monoclinic silver(I) carbonate, substitutional Ni on the C site (Ni_C), 1 of 6 replaced by HSE06 (remark: doubtful) → theoretical largest spacing between adjacent energy levels near the Fermi level 1.008 eV, total spin moment per cell 4 μB; vs experiment: undoped Ag2CO3 (monoclinic, P21/m): band gap 2.5 eV
Na2H4AlO4Cl (P4/nmm), F substituting for O, 1 in 16 by LDA → theoretical largest spacing between adjacent energy levels near the Fermi level 4.049 eV, theoretical electronic gap between occupied and empty levels 0.000 eV
ZrSn4S10, P substituting for S (site 2 of 5) in a sheet, 1 in 20 by HSE06 → theoretical largest spacing between adjacent energy levels near the Fermi level 1.014 eV, theoretical electronic gap between occupied and empty levels 1.014 eV, total spin moment per cell 1 μB, largest local spin magnetic moment μ_spin 0.499 μB
ScAl3N4 (Amm2), neutral Al vacancy (site 1 of 2), 64-atom cell by HSE06 → theoretical largest spacing between adjacent energy levels near the Fermi level 1.567 eV, theoretical electronic gap between occupied and empty levels 1.501 eV, total spin moment per cell 3 μB, largest local spin magnetic moment μ_spin 0.662 μB